r2SCAN gives Hf4N (space group Pm-3m) a bulk modulus B of 156 GPa.
BLYP predicts that Mg3BN3 (space group P63/mmc) (+3% uniaxial strain along [1-100], other dimensions held) has a calculated band gap of 1.35 eV.
PET-OMAD-S (machine-learned potential) gives ordered Hf₀.₂₅Zr₀.₇₅IrAs (space group #215) a Voigt–Reuss–Hill shear modulus of 47.41 GPa, an aggregate Young's modulus Y (VRH) of 128.5 GPa, a largest normal-mode wavenumber at the simulation cell's Brillouin-zone center of 237.1 cm⁻¹, a ΔH_mix relative to ZrIrAs (F4̄3m) and HfIrAs (F4̄3m) of -0.916 meV/atom, a Poisson's ratio (Hill) of 0.355 and a polycrystalline longitudinal elastic wave velocity vl of 4.354 km/s.
MACE-MPA-0 (machine-learned potential) gives TaHf₃P (space group #221) a cell volume per atom of 21.4 Å³/atom.
LDA gives SbS₂ (space group #12) (biaxially strained by +1% in the (001) plane) a cell volume per atom of 22.2 Å³/atom.
r2SCAN gives AgMn2GaTe4 (space group I-42m) (on the lattice of AgMn2InTe4) a net magnetic moment μ of 0.00 μB per atom.
HSE06 gives Sn₄CdS₅ (space group #166) a cell volume per atom of 23.7 Å³/atom.
r2SCAN predicts that SnHgAgCuS₄ (space group #82) has a cell volume per atom of 22.9 Å³/atom.